Computed values

According to r2SCAN+rVV10, a surface Si atom (bonded to 4 O, and to S of the adsorbate; 1.5 Å below the adsorbate-free surface's top heavy atom) beside intact adsorbed BuSH on dehydrated amorphous SiO2 surface exposing strained silicon atoms and bearing 1.4 free OH groups per square nanometer (areal coverage of 0.69 per square nanometer) (remark: one small patch, and a learned potential made the glass; the surface is metastable, as it has a lower form) has a Si-O bond length (min) of 1.69 angstrom, a Si-O bond length (max) of 1.73 angstrom and a bond length between surface Si and adsorbate S of 2.34 angstrom.